Calculated properties

We ran the bands' velocities (r2SCAN, with PBEsol's spin-orbit correction) on SbTe5 in P2/m and found that its plasma frequency (r2SCAN, with any SOC correction) is 2.40 eV. We ran the bands' velocities (r2SCAN, with PBEsol's spin-orbit correction) on Pd8CuSb2 in Immm, #71 and found that its plasma frequency (r2SCAN, with any SOC correction) is 4.43 eV. We ran the bands' velocities (r2SCAN, with PBEsol's spin-orbit correction) on Ca2YAu3 in Cmmm and found that its plasma frequency (r2SCAN, with any SOC correction) is 4.83 eV. When Sc2TaC2 in P-3m1 (spin-orbit: if heavy) is calculated with the bands' velocities (r2SCAN, with PBEsol's spin-orbit correction), the plasma frequency (r2SCAN, with any SOC correction) is 4.00 eV. We ran the bands' velocities (r2SCAN, with PBEsol's spin-orbit correction) on SrLa4Te5 in I4/mmm, #139 and found that its plasma frequency (r2SCAN, with any SOC correction) is 4.01 eV. When TaV2C in Cmcm, #63 is calculated with the bands' velocities (r2SCAN, with PBEsol's spin-orbit correction), the plasma frequency (r2SCAN, with any SOC correction) is 3.90 eV. When Li2Pd3Pt in C2/m, #12 is calculated with the bands' velocities (r2SCAN, with PBEsol's spin-orbit correction), the plasma frequency (r2SCAN, with any SOC correction) is 4.66 eV. When La8NiIr5 in I-4, #82 is calculated with the bands' velocities (r2SCAN, with PBEsol's spin-orbit correction), the plasma frequency (r2SCAN, with any SOC correction) is 2.44 eV. When HfVSi in P4/nmm is calculated with the bands' velocities (r2SCAN, with PBEsol's spin-orbit correction), the plasma frequency (r2SCAN, with any SOC correction) is 3.73 eV. When LiPt3Be2 in P4/mmm, #123 (spin-orbit: if heavy) is calculated with the bands' velocities (r2SCAN, with PBEsol's spin-orbit correction), the plasma frequency (r2SCAN, with any SOC correction) is 6.09 eV. We ran the bands' velocities (r2SCAN, with PBEsol's spin-orbit correction) on Hf3Pd4Si4 in Immm, #71 and found that its plasma frequency (r2SCAN, with any SOC correction) is 1.78 eV. We ran the bands' velocities (r2SCAN, with PBEsol's spin-orbit correction) on Sc3PtCu2 in P-3m1, #164 (spin-orbit: if heavy) and found that its plasma frequency (r2SCAN, with any SOC correction) is 3.98 eV. We ran the bands' velocities (r2SCAN, with PBEsol's spin-orbit correction) on Hf4Al3 in P6/mmm, #191 and found that its plasma frequency (r2SCAN, with any SOC correction) is 3.39 eV. We ran the bands' velocities (r2SCAN, with PBEsol's spin-orbit correction) on ordered Hf0.75Zr0.25N in Pm-3m, #221 (spin-orbit: if heavy) and found that its plasma frequency (r2SCAN, with any SOC correction) is 8.98 eV. When Ta2Mo2C3 in C2/m, #12 is calculated with the bands' velocities (r2SCAN, with PBEsol's spin-orbit correction), the plasma frequency (r2SCAN, with any SOC correction) is 3.93 eV. We ran the bands' velocities (r2SCAN, with PBEsol's spin-orbit correction) on Th2Ge3Sb in Amm2, #38 (spin-orbit: if heavy) and found that its plasma frequency (r2SCAN, with any SOC correction) is 3.63 eV.